Relaxed structures from a DFT study of an ordered monolayer of the thiol C11H25NS (R-SH → RS* + ½ H2, R = 11-aminoundecyl) on bare W(110)

They can include metastable forms, forms that only their symmetry keeps from distorting, and reference structures, such as a clean host or a free molecule. Many lattices were held, and may come from another functional. Learned potentials proposed many of the starting structures, and made any amorphous part.

A slab (11 C, 24 H, 1 N, 1 S and 12 W atoms), relaxed in rev-vdW-DF2 with the first 6 atoms held:
49
Lattice="0.9126 5.1624 0 -3.6504 2.5812 0 0 0 42" pbc="T T F"
W -1.825 1.291 1
W -2.738 3.872 1
W 0 3.872 1
W 0 0 3.235
W -0.913 2.581 3.235
W -1.825 5.162 3.235
W -2.725 3.89 5.476
W 0 3.872 5.488
W -0.925 6.434 5.476
W -3.626 2.596 7.655
W -0.919 2.553 7.658
W -1.821 5.156 7.777
S -0.161 3.992 9.431
H -1.361 2.179 11.307
C -0.169 3.967 11.311
H -0.198 5.023 11.627
H -2.837 6.125 11.577
H -2.277 3.643 11.679
C -1.311 3.135 11.867
C -1.121 2.863 13.365
H -1.407 6.224 13.441
H -0.147 2.356 13.513
H -3.201 2.529 13.881
H -1.042 3.824 13.91
C -2.226 2.016 13.996
C -1.973 1.715 15.474
H -1.002 1.193 15.577
H -2.288 5.095 15.554
H -1.86 2.667 16.03
H 0.524 3.987 16.048
C -2.158 6.036 16.125
C -1.876 5.701 17.59
H -3.119 3.93 17.661
H -0.91 5.163 17.662
H -0.287 2.821 18.187
C -2.973 4.86 18.245
H -1.738 6.638 18.163
H -1.712 3.954 19.748
C -2.677 4.497 19.701
H 0.629 5.317 19.737
H -1.078 1.611 20.346
H -2.524 5.422 20.29
C -0.117 1.062 20.351
H -2.453 2.688 21.771
C -3.43 3.212 21.784
H -0.183 4.199 21.801
H -3.286 4.1 22.424
N 0.155 4.923 22.44
H -0.66 5.45 22.762

A slab (11 C, 24 H, 1 N, 1 S and 12 W atoms), relaxed in rev-vdW-DF2 with the first 6 atoms held:
49
Lattice="0.9126 5.1624 0 -3.6504 2.5812 0 0 0 42" pbc="T T F"
W -1.825 1.291 1
W -2.738 3.872 1
W 0 3.872 1
W 0 0 3.235
W -0.913 2.581 3.235
W -1.825 5.162 3.235
W -1.822 1.289 5.491
W -2.74 3.862 5.474
W 0.006 3.87 5.483
W -3.628 2.585 7.677
W -0.885 2.592 7.691
W -1.812 5.155 7.687
S -1.355 6.706 9.523
H 0.167 4.381 10.633
C -2.455 7.004 11.03
H -3.153 2.859 11.397
H -2.156 4.939 11.531
C -2.206 5.912 12.059
H -1.219 6.059 12.538
H -0.626 3.075 12.614
C 0.342 3.261 13.12
H 0.239 4.241 13.625
H -2.931 3.778 13.653
C -3.06 4.753 14.164
H -1.486 1.853 14.686
H -2.099 4.95 14.679
C -0.526 2.055 15.202
H -0.66 3.029 15.711
H 0.779 5.156 15.734
C -0.272 0.967 16.245
H -2.963 3.751 16.76
H -1.436 5.806 16.768
C -0.474 6.002 17.282
H -1.52 1.811 17.798
H -0.104 3.934 17.796
C -0.221 4.905 18.316
H 0.748 5.09 18.82
H -2.3 4.649 18.856
C -1.326 4.79 19.366
H -1.032 2.682 19.806
H -1.405 5.74 19.928
C -1.103 3.643 20.35
H -3.187 3.423 20.897
H -0.129 3.78 20.861
C -2.207 3.535 21.395
H -2.247 4.489 21.963
N -2.005 2.349 22.247
H -1.107 2.42 22.735
H -2.728 2.3 22.968

A slab (11 C, 24 H, 1 N, 1 S and 12 W atoms), relaxed in rev-vdW-DF2 with the first 6 atoms held:
49
Lattice="0.9126 5.1624 0 -3.6504 2.5812 0 0 0 42" pbc="T T F"
W -1.825 1.291 1
W -2.738 3.872 1
W 0 3.872 1
W 0 0 3.235
W -0.913 2.581 3.235
W -1.825 5.162 3.235
W -2.733 3.875 5.501
W 0.003 3.873 5.464
W -0.911 6.451 5.496
W -1.817 5.153 7.621
W -3.648 2.585 7.711
W -0.898 2.555 7.718
S -2.337 2.517 9.778
H -1.059 5.26 9.963
C -1.512 6.035 10.632
H -2.584 5.805 10.763
H -0.616 1.118 11.785
C -0.772 6.054 11.964
H -0.455 3.916 12.126
H -2.085 1.717 12.584
C -0.908 4.731 12.722
H -1.981 4.47 12.81
H 0.787 5.063 14.033
C -0.28 4.771 14.114
H 0.138 2.654 14.281
H -0.765 5.568 14.712
H -1.451 3.128 14.889
C -0.388 3.44 14.857
C 0.165 3.485 16.281
H -2.428 6.396 16.257
H -3.026 3.957 16.431
H -0.378 4.257 16.862
H -0.987 1.808 17.013
C 0.07 2.143 17.006
C -3.056 4.763 18.441
H -2.003 5.108 18.439
H -2.575 2.658 18.569
H 0.03 2.938 19.019
H -0.546 0.485 19.139
C -3.144 3.412 19.149
C -2.631 3.44 20.589
H -1.573 3.764 20.607
H -1.274 6.488 20.692
H -3.201 4.189 21.173
C -2.739 2.084 21.277
H 0.758 4.346 21.279
N -2.145 2.131 22.622
H -1.332 6.385 23.084
H -2.657 2.805 23.199

A slab (22 C, 48 H, 2 N, 2 S and 28 W atoms), relaxed in rev-vdW-DF2 with the first 14 atoms held:
102
Lattice="0 7.7436 0 -6.3882 2.5812 0 0 0 42" pbc="T T F"
W -1.825 1.291 1
W -5.476 3.872 1
W -2.738 3.872 1
W 0 3.872 1
W -3.65 6.453 1
W -0.913 6.453 1
W -4.563 9.034 1
W 0 0 3.235
W -3.65 2.581 3.235
W -0.913 2.581 3.235
W -4.563 5.162 3.235
W -1.825 5.162 3.235
W -5.476 7.744 3.235
W -2.738 7.744 3.235
W -1.825 1.29 5.487
W -5.467 3.89 5.463
W -2.748 3.87 5.477
W -0.017 3.877 5.514
W -0.903 6.45 5.487
W -3.633 6.452 5.516
W -4.571 9.014 5.475
W -0.022 0.04 7.653
W -0.891 2.539 7.674
W -3.623 2.554 7.653
W -4.617 5.185 7.715
W -5.409 7.692 7.738
W -2.764 7.792 7.685
W -1.834 5.153 7.793
S -0.355 6.212 9.428
S -3.344 4.106 9.478
H -5.931 4.338 10.865
H -2.797 6.849 10.863
C -0.74 6.313 11.237
H -1.734 8.228 11.158
C -3.838 4.052 11.289
H -5.072 5.821 11.273
H -3.886 2.973 11.51
C -5.162 4.752 11.546
C -1.952 7.195 11.492
H -0.901 5.269 11.555
H -6.212 9.281 11.718
H -3.007 4.495 11.859
H -4.431 7.668 12.603
H -1.301 2.493 12.65
C -5.604 4.606 13.007
C -2.356 7.178 12.969
H -3.426 9.061 13.025
H -0.305 3.884 13.103
H -5.768 3.534 13.236
C -0.486 2.815 13.328
H -2.531 6.131 13.286
C -3.611 7.997 13.271
H -1.517 7.543 13.592
H -4.79 4.939 13.68
H -6.14 8.345 14.408
H -3.019 3.177 14.462
C -4.051 7.874 14.729
C -0.935 2.683 14.784
H -5.142 9.74 14.842
H -1.999 4.564 14.865
H -1.123 1.616 15.016
H -4.223 6.806 14.965
C -2.185 3.501 15.115
C -5.311 8.669 15.068
H -0.106 2.995 15.45
H -3.224 8.199 15.391
H -1.45 6.379 16.226
H -4.712 3.833 16.28
C -5.738 8.524 16.528
C -2.615 3.397 16.579
H -3.721 5.257 16.612
H -0.461 7.793 16.608
H -2.787 2.334 16.836
H -5.899 7.452 16.755
C -3.875 4.2 16.906
C -0.616 6.727 16.866
H -1.784 3.732 17.23
H -4.913 8.857 17.188
H -0.013 1.864 18.046
H -3.13 7.075 18.033
C -1.032 6.632 18.335
H -2.12 8.5 18.3
C -4.281 4.137 18.38
H -5.504 5.933 18.38
H -1.207 5.571 18.602
C -2.282 7.458 18.634
H -4.364 3.08 18.7
C -5.594 4.868 18.676
H -3.472 4.571 19.001
H -0.197 6.982 18.973
H -4.671 7.999 19.893
H -1.698 2.39 19.998
C -6.018 4.791 20.148
C -2.681 7.489 20.106
H -0.924 3.819 20.271
N -3.819 8.402 20.294
N -0.914 2.822 20.497
H -6.052 3.73 20.457
H -2.875 6.454 20.462
H -1.843 7.876 20.71
H -5.238 5.258 20.778
H -4.001 8.562 21.287

A slab (22 C, 48 H, 2 N, 2 S and 28 W atoms), relaxed in rev-vdW-DF2 with the first 14 atoms held:
102
Lattice="-9.1259 2.5812 0 -0.9126 -5.1624 0 0 0 42" pbc="T T F"
W -2.738 -3.872 1
W -9.126 -1.291 1
W -6.388 -1.291 1
W -3.65 -1.291 1
W -0.913 -1.291 1
W -7.301 1.291 1
W -4.563 1.291 1
W -7.301 -2.581 3.235
W -4.563 -2.581 3.235
W -1.825 -2.581 3.235
W -8.213 0 3.235
W -5.476 0 3.235
W -2.738 0 3.235
W 0 0 3.235
W -5.475 -3.867 5.482
W -2.733 -3.872 5.507
W -9.125 -1.3 5.502
W -6.393 -1.307 5.474
W -3.639 -1.275 5.473
W -0.907 -1.308 5.491
W -7.295 1.284 5.487
W -2.707 -0.025 7.648
W -7.296 -2.596 7.682
W -4.544 -2.562 7.68
W -1.847 -2.562 7.694
W -8.193 0.001 7.716
W -5.485 -0.025 7.675
W -9.109 2.573 7.721
S -5.839 -3.646 9.462
S -9.493 -1.031 9.576
H -2.417 -2.161 9.875
C -1.714 -2.709 10.562
H -6.844 -1.215 10.916
H -2.306 -3.513 11.025
H -0.367 -1.101 11.036
H -6.739 1.538 11.003
C -6.592 -3.346 11.145
H -2.636 -0.197 11.342
C -1.123 -1.725 11.553
C -6.441 -1.927 11.66
H -5.369 -1.679 11.787
H -5.201 1.078 11.81
C -2.207 -0.822 12.153
H -0.596 -2.277 12.356
H -3.044 -1.44 12.53
H -8.251 -2.061 12.829
H -1.705 -4.546 12.949
H -7.537 0.343 12.937
H -3.97 -3.449 12.959
C -7.187 -1.794 12.993
C -1.694 0.066 13.286
C -7.12 -0.409 13.633
H -6.796 -2.543 13.709
C -3.648 -4.101 13.795
H -6.062 -0.121 13.795
H -1.357 -0.574 14.125
H -3.643 0.513 14.117
H -2.22 -2.712 14.64
H -4.449 -1.548 14.611
H -8.916 -0.691 14.804
H -8.364 1.754 14.924
C -3.145 -3.238 14.952
C -7.872 -0.353 14.963
C -4.166 -2.216 15.447
C -7.887 1.029 15.611
H -5.097 -2.74 15.742
H -7.426 -1.085 15.664
H -6.848 1.387 15.75
H -2.849 -3.895 15.793
H -2.723 -0.869 16.336
H -4.913 0.348 16.279
C -3.664 -1.38 16.623
H -0.503 -1.952 16.831
H -1.044 -4.638 16.857
C -8.612 1.049 16.957
C -4.674 -0.342 17.111
H -5.625 -0.846 17.37
H -3.399 -2.051 17.463
C -8.717 2.446 17.564
H -8.62 -2.277 17.671
H -8.093 0.371 17.662
H -6.262 -2.93 17.897
H -4.133 -4.225 18.085
C -4.192 0.459 18.321
C -6.102 -3.621 18.747
H -2.02 -3.278 18.669
H -1.276 -0.624 18.829
C -0.302 -0.106 18.917
H -6.17 1.071 18.944
H -4.008 -0.227 19.169
C -1.446 -3.846 19.425
H -9.601 -0.745 19.529
H -8.833 1.903 19.656
N -5.746 -2.823 19.925
H -4.779 -2.48 19.874
H -3.121 -4.391 20.672
C -2.202 -3.782 20.746
H -5.794 -3.405 20.765
N -2.611 -2.395 21.034
H -1.79 -1.783 21.038
H -1.577 -4.232 21.547
H -3.029 -2.325 21.966

A slab (22 C, 48 H, 2 N, 2 S and 28 W atoms), relaxed in rev-vdW-DF2 with the first 14 atoms held:
102
Lattice="-9.1259 2.5812 0 -0.9126 -5.1624 0 0 0 42" pbc="T T F"
W -2.738 -3.872 1
W -9.126 -1.291 1
W -6.388 -1.291 1
W -3.65 -1.291 1
W -0.913 -1.291 1
W -7.301 1.291 1
W -4.563 1.291 1
W -7.301 -2.581 3.235
W -4.563 -2.581 3.235
W -1.825 -2.581 3.235
W -8.213 0 3.235
W -5.476 0 3.235
W -2.738 0 3.235
W 0 0 3.235
W -5.474 -3.866 5.481
W -2.732 -3.871 5.507
W -9.124 -1.3 5.501
W -6.393 -1.306 5.473
W -3.638 -1.274 5.473
W -0.907 -1.308 5.491
W -7.294 1.284 5.486
W -2.705 -0.025 7.647
W -7.295 -2.595 7.683
W -4.543 -2.562 7.681
W -1.846 -2.563 7.695
W -8.192 0.001 7.715
W -5.483 -0.023 7.674
W -9.107 2.572 7.721
S -5.837 -3.646 9.464
S -9.486 -1.032 9.575
H -2.397 -2.143 9.877
C -1.697 -2.697 10.562
H -6.844 -1.212 10.932
H -2.295 -3.494 11.029
H -0.335 -1.098 11.024
H -6.733 1.544 11.015
C -6.586 -3.342 11.149
H -2.599 -0.185 11.347
C -1.091 -1.717 11.547
C -6.425 -1.925 11.665
H -5.35 -1.677 11.768
H -5.193 1.081 11.811
C -2.163 -0.807 12.157
H -0.559 -2.272 12.345
H -2.998 -1.421 12.546
H -1.654 -4.523 12.924
H -8.207 -2.069 12.877
H -3.929 -3.441 12.977
C -7.141 -1.796 13.015
H -7.503 0.339 12.965
C -1.633 0.084 13.279
H -6.728 -2.542 13.721
C -7.067 -0.41 13.652
C -3.584 -4.089 13.808
H -6.008 -0.115 13.79
H -1.277 -0.553 14.112
H -3.567 0.52 14.15
H -2.147 -2.689 14.618
H -4.381 -1.537 14.643
H -8.836 -0.698 14.86
C -3.06 -3.221 14.951
C -7.79 -0.356 14.997
H -8.292 1.748 14.964
C -4.076 -2.206 15.471
C -7.799 1.027 15.645
H -7.327 -1.086 15.69
H -2.739 -3.875 15.786
H -4.997 -2.736 15.784
H -6.76 1.39 15.764
H -2.624 -0.851 16.335
H -4.823 0.351 16.319
C -3.556 -1.368 16.639
H -0.921 -4.636 16.902
H -0.397 -1.952 16.889
C -8.503 1.047 17.001
C -4.565 -0.339 17.146
H -5.507 -0.85 17.421
H -3.27 -2.039 17.472
C -9.509 -2.717 17.609
H -8.496 -2.286 17.714
H -7.975 0.369 17.699
H -6.164 -2.938 17.934
H -4.017 -4.211 18.098
C -4.069 0.467 18.348
H -1.891 -3.27 18.705
C -5.982 -3.62 18.787
H -1.157 -0.612 18.876
C -0.18 -0.099 18.963
H -6.04 1.064 19.007
H -3.868 -0.217 19.195
C -1.317 -3.835 19.463
H -9.47 -0.737 19.562
H -8.713 1.909 19.703
N -5.607 -2.81 19.95
H -4.636 -2.478 19.883
H -2.991 -4.367 20.719
C -2.071 -3.758 20.786
H -5.649 -3.381 20.798
N -2.476 -2.368 21.06
H -1.655 -1.757 21.057
H -1.444 -4.202 21.589
H -2.897 -2.286 21.989

A slab (11 C, 24 H, 1 N, 1 S and 16 W atoms), relaxed in rev-vdW-DF2 with the first 8 atoms held:
53
Lattice="-5.4756 0 0 -0.9126 -5.1624 0 0 0 42" pbc="T T F"
W -5.476 -3.872 1
W -2.738 -3.872 1
W -3.65 -1.291 1
W -0.913 -1.291 1
W -4.563 -2.581 3.235
W -1.825 -2.581 3.235
W -2.738 0 3.235
W 0 0 3.235
W -5.491 -3.888 5.476
W -2.734 -3.848 5.471
W -3.65 -1.293 5.485
W -0.913 -1.292 5.505
W -3.64 -5.146 7.672
W -0.951 -5.128 7.681
W -4.614 -2.595 7.707
W -1.785 -2.609 7.728
S -3.285 -1.535 9.413
H -5.247 -4.474 10.777
C -3.493 -1.235 11.241
H -5.538 -0.552 11.15
C -4.548 -0.162 11.457
H -2.497 -0.916 11.589
H -3.748 -2.208 11.694
H -0.792 -2.872 12.332
C -5.501 -4.813 12.899
H -2.039 -4.002 12.871
C -1.008 -3.655 13.086
H -4.487 -4.472 13.187
H -4.84 -0.474 13.595
H -1.733 -1.115 13.926
C -0.945 -3.05 14.489
H -2.95 -2.231 14.555
H -5.385 -2.706 14.684
C -1.908 -1.883 14.704
H -1.146 -3.837 15.242
H -3.528 -4.488 15.516
C -1.778 -1.239 16.085
H -0.741 -0.866 16.21
H -3.792 -0.459 16.182
C -2.755 -0.087 16.308
H -1.917 -2.002 16.873
H -4.398 -2.696 17.067
C -3.532 -4.581 17.677
H -2.501 -4.191 17.794
H -5.565 -3.819 17.773
C -4.53 -3.441 17.876
H -2.747 -0.176 18.473
H -5.293 -0.982 18.627
C -4.395 -2.741 19.223
H -3.353 -2.371 19.334
N -5.418 -1.691 19.356
H -4.559 -3.473 20.035
H -5.327 -1.205 20.251

A slab (11 C, 24 H, 1 N, 1 S and 16 W atoms), relaxed in rev-vdW-DF2 with the first 8 atoms held:
53
Lattice="3.6504 5.1624 0 -3.6504 2.5812 0 0 0 42" pbc="T T F"
W -1.825 1.291 1
W 0.913 1.291 1
W 0 3.872 1
W 2.738 3.872 1
W 0 0 3.235
W -0.913 2.581 3.235
W 1.825 2.581 3.235
W 0.913 5.162 3.235
W -1.829 1.293 5.498
W 0.914 1.296 5.499
W 0.008 3.863 5.46
W 2.734 3.868 5.498
W 1.807 2.597 7.645
W -3.646 2.58 7.686
W -0.884 2.578 7.709
W 0.925 5.138 7.705
S 1.346 6.761 9.523
H 2.207 3.749 10.542
H 0.1 0.528 10.986
C 0.43 7.227 11.114
H -0.332 5.223 11.36
C -0.713 6.263 11.372
H -2.45 2.023 11.903
H 0.35 3.027 12.169
C 2.233 3.959 12.702
H 1.837 4.993 12.706
C 1.096 2.976 12.988
H -2.154 4.524 12.972
H -0.681 6.495 13.529
H -1.455 2.246 13.872
C 0.414 3.234 14.332
H -0.009 4.258 14.342
H -0.26 1.203 14.652
C -0.684 2.226 14.668
H 1.178 3.216 15.134
H 0.43 6.671 15.525
C -1.352 2.479 16.02
H -1.775 3.503 16.034
H 1.608 5.608 16.3
C 1.192 6.634 16.329
H -0.59 2.452 16.824
H 2.266 3.37 17.127
H 0.102 0.15 17.711
C 0.503 6.862 17.675
H -0.232 4.832 17.875
C -0.627 5.865 17.929
H 1.257 6.793 18.485
H -2.168 4.179 19.249
C 2.326 3.476 19.27
H 1.948 4.512 19.347
N 1.173 2.566 19.38
H -0.579 5.927 20.085
H 0.756 2.618 20.312

A slab (11 C, 24 H, 1 N, 1 S and 16 W atoms), relaxed in rev-vdW-DF2 with the first 8 atoms held:
53
Lattice="5.4756 0 0 -1.8252 5.1624 0 0 0 42" pbc="T T F"
W 0.913 1.291 1
W 3.65 1.291 1
W 0 3.872 1
W 2.738 3.872 1
W 0 0 3.235
W 2.738 0 3.235
W -0.913 2.581 3.235
W 1.825 2.581 3.235
W 3.642 1.3 5.443
W 0.911 1.292 5.51
W 0.003 3.87 5.488
W 2.737 3.874 5.51
W 2.739 0.037 7.696
W 5.437 0.027 7.666
W 1.864 2.556 7.749
W 4.53 2.562 7.704
S 0.397 3.607 9.419
H 0.483 0.134 10.736
C 0.3 3.996 11.241
H 1.128 4.705 11.396
H 3.65 3.818 11.587
C -1.054 4.61 11.562
H 0.5 3.06 11.787
H 4.478 1.365 12.365
H 1.512 1.073 12.772
C 0.785 0.244 12.87
C 4.886 0.808 13.234
H 2.357 5.134 13.413
H -0.669 4.775 13.701
H 3.124 2.84 13.968
H 0.138 2.558 14.28
C -0.565 1.72 14.46
C 3.536 2.28 14.831
H 2.835 1.441 15.007
H -0.152 1.162 15.323
H 1.76 4.29 15.591
H -1.222 4.032 15.884
C 3.561 3.186 16.062
C 2.185 3.731 16.448
H 1.492 2.884 16.621
H 3.986 2.626 16.917
H 2.238 0.575 17.165
H 4.739 0.309 17.501
C 2.207 4.637 17.68
C 2.66 0.044 18.042
H 0.132 4.382 18.271
H 2.609 4.078 18.547
H 1.004 2.079 18.762
H 3.443 1.806 19.023
C 2.703 1.009 19.232
N 1.436 1.654 19.588
H 0.769 0.967 19.949
H 3.071 0.475 20.125
